Formula & Space group & System & Functional & Surface energy [J/m2] \\
\hline
SnGeO4 & Cmmm & (100) surface, 9.8 Å film & MACE-MPA-0 (machine-learned potential) & 1.0 \\